Calculations on the (100) face of GaInAs2 (space group P-4m2, #115) (10.4 Å thick) with r²SCAN+D3(BJ)-ATM yield a CBM depth below vacuum of 4.02 eV. Calculations on the (100) face of InSc3N4 (space group Pmmn, #59) (8.0 Å thick) with HSE12 yield a CBM depth below vacuum of 3.46 eV. Calculations on the (100) surface of SnSi4C (space group Imm2) (3.6 Å film) with DFT-r2SCAN yield a CBM depth below vacuum of 3.94 eV. Calculations on the (11-20) surface of In2Al3P3Sb2 (space group R3m) (8.3 Å film) with HISS yield a CBM depth below vacuum of 3.88 eV. With HSEsol, we obtain for a sheet of YBiO2I2 (space group P4mm) (1 layer) (remark: doubtful) a CBM depth below vacuum of 4.19 eV. With DFT-HSE06, we obtain for the (11-20) face of ScYCSe (space group R3m, #160) (3.6 Å thick) a CBM depth below vacuum of 2.18 eV. With TASK, we obtain for a Te_Br center in a sheet of Sr2SeBr2 (on 1 of 14 sublattice sites) a CBM depth below vacuum of 5.33 eV. With r²SCAN+D3(BJ), we obtain for a sheet of VSe2 (space group R3m) (3 layers) (remark: doubtful) a CBM depth below vacuum of 5.25 eV.